formula  symmetry  system  functional  calculated E_g [eV]  expt.
CrB-type ScSi  Cmcm  under biaxial strain of +2% in the (100) plane  PBEsol  0.00  unstrained ScSi (Cmcm): band gap 0 eV (metallic, no gap)